Task: estimate the r2SCAN+rVV10 result for a single Cu adatom on monolayer WSe2 under 1.5% of biaxial tension (remark: this method missed its lab check on barriers).
Answer: lowest hopping diffusion barrier 0.269 eV